Computed values

Compound; Functional; Remark; Binding energy to the surface (negative if bound) [eV]; E_f [CH4(g)/HCl(g)/H2(g) reference] [eV]
CH3Cl adsorbed on the Si-terminated HfSi(210) surface (b < c < a); RPBE//rev-vdW-DF2; the same calculation in rev-vdW-DF2 missed its lab check; -0.25; 0.69